DFT results

Within EAM (force field), PtNiPdFe (P4/mmm, No. 123) ((001)-plane biaxial strain: -2.4%) is found to have an average volume per atom of 12.9 Å3/atom. AlCr2As (P2_1, No. 4) was studied in PET-OMat-S (machine-learned potential), where its average volume per atom equals 13.9 Å3/atom.